{"formula": "YNi6P4", "sg": "P-6m2, hexagonal", "xc": "r2SCAN", "shear modulus [GPa]": 69.0, "Young's modulus [GPa]": 184, "Poisson ratio": 0.33, "density [g/cm³]": 6.99, "hydrostatic bulk modulus [GPa]": 181, "universal anisotropy index": 0.04}
{"formula": "Fr2CrCl5·4H2O", "sg": "C2/c", "xc": "r²SCAN+U", "mean Bader basin volume (Fr) [Å³]": 43.5, "mean Bader basin volume (Cr) [Å³]": 8.2, "mean Bader basin volume (O) [Å³]": 17.1, "mean Bader basin volume (H) [Å³]": 2.0, "mean Bader basin volume (Cl) [Å³]": 34.8}